| crystal | space group | system | method | remark | result | expt. |
|---|---|---|---|---|---|---|
| Be$_{2}$H$_{4}$BNO$_{3}$F$_{2}$ | R3 | Si dopant on a B site, site fraction 1/4 | r2SCAN+D3(BJ) | - | substitutional energy 2.1 eV | - |
| Ta$_{5}$W$_{3}$ | Im$\bar{3}$m | - | EAM (force field) | - | ΔE$_{mix}$ vs. Im$\bar{3}$m W and Im$\bar{3}$m Ta -0.891 meV atom⁻¹; VRH Poisson's ratio 0.323; longitudinal sound velocity v$_{l}$ (polycrystalline) 4.454 km s⁻¹; polycrystalline shear wave velocity 2.276 km s⁻¹; θ$_{D}$ from the mean sound velocity 295.0 K | - |
| (11$\bar{2}$0) LaPdAs surface | P6$_{3}$/mmc | slab thickness = 8.7 Å | DFT (PBEsol) | - | CBM depth below vacuum 3.5 eV | - |
| CaSb$_{2}$O$_{4}$ | C2/m | - | DFT (r2SCAN) | doubtful: it relaxed to a cell whose proportions differ from the given one's by over 8% | formation energy -2.0 eV atom⁻¹ | - |
| TaNbSn | I4mm | neutral Nb-on-Ta antisite defect, 27 atoms per supercell | hybrid DFT (HSE06) | - | average DOS within approximately ±0.4 eV of the Fermi level 0.347 states/eV per atom | - |
| Cd$_{5}$Zn$_{2}$S$_{7}$ | Cm | neutral Cd vacancy (site 3 of 5), 28-atom host supercell, chemical potentials taken from the elemental phases | DFT (r2SCAN) | - | defect formation enthalpy ΔH$_{f}$ 4.5 eV | - |
| (10$\bar{1}$1) WPd$_{4}$ surface | R$\bar{3}$m | slab thickness = 9.5 Å | DFT (r2SCAN) | - | average DOS within approximately ±0.2 eV of the Fermi level 1.226 states/eV per atom | - |
| Sc2MnS4 | Fd-3m | neutral Mn-on-Sc antisite, 28-atom cell | hybrid DFT (HSE06) | not the ground state | calculated width of the largest electronic gap close to E$_{F}$ 1.195 eV; calculated energy gap between occupied and unoccupied states 0.160 eV; net magnetic moment of the simulation cell (spin only) 24 Bohr magnetons; maximum local spin moment 4.487 Bohr magnetons | - |
| (10$\bar{1}$0) CoMoAs$_{2}$ surface | P6$_{3}$/mmc | slab thickness = 11.8 Å | r2SCAN+rVV10 | - | average DOS within approximately ±0.2 eV of the Fermi level 0.696 states/eV per atom | - |
| PdAgTl$_{2}$Cl$_{6}$ | Fm$\bar{3}$m | neutral Tl vacancy, 40 atoms per supercell | hybrid DFT (HSE06) | doubtful: the run may have ended in a false, metastable or unconverged electronic or spin state | average DOS within approximately ±0.4 eV of the Fermi level 0.217 states/eV per atom | - |
| NiZnGeO$_{4}$ | Cmcm | - | DFT (r2SCAN) | not the ground state | maximum local spin moment 1.707 Bohr magnetons | - |
| IrB$_{3}$ | P6$_{3}$/mmc | neutral Ir vacancy, 32 atoms per supercell | mTASK | - | average DOS within approximately ±0.4 eV of the Fermi level 0.270 states/eV per atom | - |
| alpha-PbO2-type GeO$_{2}$ | - | - | TPSSh | - | calculated width of the largest electronic gap close to E$_{F}$ 3.399 eV; calculated energy gap between occupied and unoccupied states 3.399 eV | GeO2 (rutile, P42/mnm): band gap = 4.68 eV |
| TaSi$_{3}$Ge$_{4}$ | P$\bar{4}$3m | - | PET-OMat-S (machine-learned potential) | - | formation energy 0.4 eV atom⁻¹ | - |
| LaCoC | P4$_{2}$/mmc | neutral Co vacancy, 24-atom host supercell, chemical potentials taken from the elemental phases | SevenNet-0 (machine-learned potential) | - | defect formation enthalpy ΔH$_{f}$ 1.7 eV | - |
| LaAg$_{6}$Al$_{2}$ | P4/mmm | Sn dopant on an Al site, site fraction 1/8 | vdW-DF3-opt1 | doubtful: it includes the strain energy of another functional's geometry | substitutional energy -0.2 eV | - |
| Ta$_{4}$Al$_{5}$ | I4/mmm | Sn dopant on an Al site (next to 8 Al and 4 Ta), site fraction 1/15 | DFT (PBEsol) | - | substitutional energy 1.0 eV | - |
| (110) Sr$_{4}$AuGa surface | P4/mmm | slab thickness = 8.2 Å | DFT (r2SCAN) | doubtful | average DOS within approximately ±0.2 eV of the Fermi level 1.058 states/eV per atom | - |
| (101) Sc$_{3}$CuAl$_{2}$ surface | P4/mmm | slab thickness = 12.3 Å | DFT (r2SCAN) | - | calculated band-gap energy 0.0 eV | - |
| Ga$_{8}$Se$_{3}$S$_{5}$ | P3m1 | neutral Se vacancy (site 2 of 3), 48-atom host supercell, chemical potentials taken from the elemental phases | rVV10 | - | defect formation enthalpy ΔH$_{f}$ 2.3 eV | - |
| CeBr3 | P63/m | - | OFR2 | - | magnetization M 0.2 μB per atom | - |
| (10$\bar{1}$0) NbTi$_{2}$C$_{3}$ surface | P$\bar{3}$m1 | slab thickness = 8.0 Å | hybrid DFT (HSE06) | doubtful: it includes the strain energy of another functional's geometry | specific surface energy 3.9 J m-2 | - |
| (110) Hf$_{5}$Te$_{4}$ surface | I4/m | slab thickness = 7.5 Å | HSE03 | - | vacuum work function 3.5 eV | - |
| Mg$_{3}$Sc$_{3}$Rh$_{2}$ | P$\bar{6}$2m | Lu dopant on a Sc site, site fraction 1/9 | hybrid DFT (HSE06) | - | average DOS within approximately ±0.4 eV of the Fermi level 0.516 states/eV per atom | - |